DFT results

When the dissociation of SiH2N(C(CH3)(NCH3))(CH3)* into Me-amd* and SiH2* on Co/Si-terminated CoSi2(110) (Me-amd: N,N'-dimethylacetamidinate) is calculated with rev-vdW-DF2 (remark: not checked against measurements), the reaction energy E_rxn, non-interacting separate adsorbates is -0.15 eV.
We ran rev-vdW-DF2//r²SCAN+rVV10 on the etch step (*N)2(*NH)Si(CH3) + HF(g) + H2O(g) → (*N)2SiF(CH3)···*NH2 + H2O(g) (HF adding across the Si-N back bond (to *NH), with H2O as the proton's relay) on β-Si3N4(0001) with NH2 and NH coverages of 6.0 and 6.0 nm⁻² (1.50 nm² supercell) (remark: not checked against measurements) and found that its net energy change from isolated reactants to isolated products is 0.61 eV, its overall reaction energy at the best site identified (reactants and products both separated) is 0.42 eV and its adsorbed product complex energy with respect to the isolated reactants is -0.06 eV.
When the reaction Zr(cyclo[C(CH3)CHCCHCH])(MeCp)* → Zr(MeCp)* + cyclo[C(CH3)CHCCHCH]* on Al-terminated D023-ZrAl3(110) is calculated with optB88-vdW//rev-vdW-DF2 (remark: this method puts whole depositions too far uphill; an adsorbate's ring lies on the surface, and has nearly left its metal), the reaction energy E_rxn, non-interacting separate adsorbates is 0.19 eV.
We ran HSE06-D3(BJ)//r²SCAN+rVV10 with a ωB97M-V cluster correction on the reaction O-Sc(C5H5)2* + H2O → O-Sc(C5H5)(OH)* + CpH (co-reactant's ligand exchange; following O-H* + ScCp3 → O-Sc(C5H5)2* + CpH; the grafted Sc is bonded to one O and one OH of the surface) on α-cristobalite SiO2(101) at a hydroxyl coverage of 4.9 nm⁻² (one OH per silanol Si) (1.63 nm² surface cell) (remark: not checked against measurements) and found that its net energy change from isolated reactants to isolated products is 0.35 eV, its reaction energy ΔE from non-interacting reactants to adsorbed products, desorption not included is -0.45 eV and its energy required to desorb the gaseous product is 0.79 eV.
We ran RPBE//rev-vdW-DF2 on the surface step Ir(CH2CH)(acac)* → Ir(CH2CH)* + acac* on the Ir(100) surface (acac: acetylacetonate) (remark: this method puts whole depositions too far uphill) and found that its reaction energy E_rxn, non-interacting separate adsorbates is -0.09 eV.
We ran r²SCAN+rVV10//rev-vdW-DF2 on the reaction CH3OH* → CH3O* + H* on Ru(0001) precovered with 11.8 F per nm² (1.02 nm² cell) (remark: not checked against measurements) and found that its reaction energy E_rxn, non-interacting separate adsorbates is 0.82 eV.
We ran RPBE//rev-vdW-DF2 on elementary dissociation Al(N(CH3)2)3* → Al(N(CH3)2)2* + N(CH3)2* on NiAl(100) terminated by Al (remark: this method puts whole depositions too far uphill) and found that its reaction energy E_rxn, non-interacting separate adsorbates is -0.29 eV.
We ran RPBE//rev-vdW-DF2 on the reaction HCOOH* + O* → HCOO* + OH* on Mo(110) precovered with 6.2 O per nm² (1.12 nm² cell) (remark: not checked against measurements) and found that its reaction energy E_rxn, non-interacting separate adsorbates is -0.42 eV.
We ran r²SCAN+rVV10//rev-vdW-DF2 on the reaction SiH3CH3* → CH3* + SiH3* on Si-terminated tetragonal MoSi2(112) precovered with 5.6 I per nm² (1.24 nm² surface supercell) (remark: not checked against measurements; the surface itself rearranges; the search may have missed a lower arrangement of the layer) and found that its reaction energy E_rxn, non-interacting separate adsorbates is 0.25 eV.
When the reaction O-H* + O-La(OH)2* → (O)2La(OH)* + H2O (condensation; following O-H* + LaCp3 → O-La(C5H5)2* + CpH and then O-La(C5H5)2* + H2O → O-La(C5H5)(OH)* + CpH and then O-La(C5H5)(OH)* + H2O → O-La(OH)2* + CpH; the grafted La is bonded to one O and two OH of the surface) on hydroxylated α-Al2O3(0001) with 15.3 bridging OH per nm² (1.37 nm² surface cell) is calculated with RPBE//r²SCAN+rVV10 (remark: not checked against measurements), the reaction energy to the separated products is 1.14 eV, the reaction energy to the separated products, at the best site found is 1.02 eV, the ΔE_r to the adsorbed state, before desorption is 0.55 eV and the energy required to desorb the gaseous product is 0.59 eV.
When the elementary step CH3N(CH2)CH2CH2N* + * → CH2N(CH2)CH2CH2N* + H* on Ni2Al3(10-11) with Al termination is calculated with RPBE//rev-vdW-DF2 (remark: not checked against measurements), the reaction energy E_rxn, non-interacting separate adsorbates is -0.08 eV.
When the reaction MoBr4* → MoBr3* + Br* on Si-terminated Mo5Si3(110) is calculated with optB88-vdW//rev-vdW-DF2 (remark: this method puts whole depositions too far uphill), the reaction energy E_rxn, non-interacting separate adsorbates is -2.10 eV.
When *HfNI3 → *HfNI2 + *I on the Hf/N-terminated HfN(100) facet is calculated with rev-vdW-DF2 (remark: this method puts whole depositions too far uphill), the reaction energy E_rxn, non-interacting separate adsorbates is 0.21 eV.
We ran PBE0-D3(BJ) on r²SCAN+rVV10 geometries on the reaction Se-Se + CH3OH → Se-OCH3 + H-Se of one molecule with one Se-Se bond in amorphous GeSe2 (at one 2.36 Å bond picked for a low transition state, with the attacked Se bonded to 1 Ge and 1 Se, and the leaving Se to 1 Se and 1 Ge at an angle of 101° to the bond) (remark: the same calculation in r2SCAN+rVV10 missed its lab check on reaction energies; a learned potential made the glass) and found that its energy of the product minus that of the free molecule plus the empty glass is 1.13 eV.
When the reaction Ti(CH3CH(CH3)O)4* → Ti(CH3CH(CH3)O)3(CH3C(CH3)O)* + H* on Si/Ti-terminated C54-TiSi2(131) (axes a < b < c) is calculated with r²SCAN+rVV10//rev-vdW-DF2 (remark: this method puts whole depositions too far uphill), the reaction energy E_rxn, non-interacting separate adsorbates is 0.24 eV.
When the etch step *TaOCl2 + *Cl → TaOCl3(g) (the Ta is an adatom, and takes Cl from the terrace) on Ta(110) + 3.3 Cl nm⁻² (terrace) (surface unit cell of 1.23 nm²) is calculated with r²SCAN+rVV10 (remark: not checked against measurements), the reaction energy to the separated products is 5.08 eV, the ΔE_rxn before desorption of the products is 0.90 eV, the energy change on desorption of the gaseous product is 4.18 eV, the reaction energy to the adsorbed product in its lowest form found is 0.50 eV and the desorption energy of the gas-phase product from its most stable adsorbed configuration found is 4.58 eV.